Computed values

Formula, Case, Method, Remark, ¹⁷O quadrupolar coupling constant C_Q [MHz]
amorphous InGaZnO4 of low density (5.24 g/cm³), "O atom (bonded to 2 In, 1 Ga and 1 Zn; 2.74 Å from the defect) at an O vacancy (charge +2; the missing O was bonded to 1 In, 1 Ga and 1 Zn; nearest metals In at 2.2 Å, Zn at 2.7 Å, Ga at 2.8 Å, Zn at 3.0 Å and Zn at 3.2 Å)", HSE06 on r2SCAN geometries, such values missed their lab check; a learned potential made the glass, 3.54
amorphous In-Ga-Zn oxide (In:Ga:Zn = 1:3:2), "O atom (bonded to 1 In, 1 Ga and 2 Zn; 2.56 Å from the defect) at interstitial H (charge -1; as H on metal; nearest metals Zn at 1.6 Å, Ga at 2.2 Å, Zn at 2.7 Å, Ga at 2.9 Å and In at 3.0 Å)", LAK on r2SCAN geometries, "such values missed their lab check; a learned potential made the glass; usually not the lowest form at this charge; the sign means little, as η is near 1", -2.43